Computed values

When Y₆Zn₅Sn (Immm) is calculated with PBEsol, the density of electronic states g(E) within roughly 0.4 eV on either side of the Fermi level is 0.769 states/eV per atom, the Voigt–Reuss–Hill shear modulus is 36.05 GPa, the polycrystalline Young's modulus (Hill) is 91.82 GPa and the Hill-averaged Poisson ratio is 0.274.
When NbWMo₂Te₈ (Pm) is calculated with rev-vdW-DF2, the density of electronic states g(E) within roughly 0.4 eV on either side of the Fermi level is 0.370 states/eV per atom.
When As substituting for Sn in Ti2SnN (P63/mmc) (1 in 8) is calculated with r²SCAN (remark: doubtful), the ΔE_sub is -0.30 eV.
When CaPd₃S₄ (Pm3̄n) is calculated with CAM-B3LYP (remark: doubtful), the calculated maximum gap around the Fermi energy is 2.156 eV and the calculated occupied-unoccupied gap is 2.156 eV.
When Ga substituting for In in Sr2Cu3InGe4 (P-4m2) (1 in 4) is calculated with BEEF-vdW (remark: doubtful: it includes the strain energy of another functional's geometry), the ΔE_sub is -0.27 eV.
We ran r²SCAN on Ba₂Pt₄NiGe₃ (P4̄m2) and found that its lattice parameter a is 4.448 Å and its lattice parameter c is 10.27 Å.
When the Ag₂AuGaF₆ (010) surface (C2/m) (8.5 Å thick layer) is calculated with PBEsol, the calculated direct gap Eg,dir is 1.522 eV.
When TaNb2MoS8 (Pmm2) is calculated with rVV10, the density of electronic states g(E) within roughly 0.4 eV on either side of the Fermi level is 0.608 states/eV per atom.
We ran PBEsol on the (11-20) surface of MgScIr2Ga2 (P-3m1) (6.5 Å film) and found that its work function Φ is 4.52 eV.
When La6PtSe3S2 (P-1) is calculated with BEEF-vdW, the density of electronic states g(E) within roughly 0.4 eV on either side of the Fermi level is 0.718 states/eV per atom.
We ran rev-vdW-DF2 on a two-dimensional structure of Ta₅Se₂ (I4/mmm) (1 monolayer) and found that its formation energy per atom is -0.33 eV/atom.
We ran r²SCAN on Nb8ReWMo2 (C2/m) (remark: doubtful: it includes the strain energy of another functional's geometry) and found that its formation energy per atom is -0.14 eV/atom.
We ran PBEsol on the (11-20) surface of Ba2AgAuAs2 (P-6m2) (9.1 Å film) and found that its electron affinity is 3.01 eV.
We ran HSE06 on PtNiCu₂ (P4mm) and found that its density of electronic states g(E) within roughly 0.4 eV on either side of the Fermi level is 0.332 states/eV per atom.
When a (112̄0) slab of Ag₃Al (≈9-Å-thick layer) is calculated with PBEsol, the density of electronic states g(E) within roughly 0.2 eV on either side of the Fermi level is 0.316 states/eV per atom.
We ran r²SCAN on the (10-10) surface of TiV2 (P63/mmc) (13.0 Å film) and found that its work function Φ is 4.03 eV.